Calculated properties

Mg9P20PtSi10 (space group I-4); DFT (r2SCAN); compression modulus 82 GPa
AlLuTe3 (space group Pnma), neutral missing Te atom; HSE06+D3; total magnetic moment change ΔM upon vacancy formation 0.00 μB
CdH2O6V2 (space group Pnma); r2SCAN+U; formation energy from the elements -1.9 eV/atom
LaYO2(CN2) (space group P2/m); r2SCAN+rVV10; formation energy from the elements -2.4 eV/atom